Pd₃Te₄ [C2/m] (element: Te) was studied in r²SCAN, initial state alone, where its mean Te 3d5/2 core-electron binding energy (CEBE) neglecting final-state effects equals 572.81 eV and its site-to-site spread (max − min) of Te 3d5/2 binding energies in the initial-state approximation equals 0.08 eV.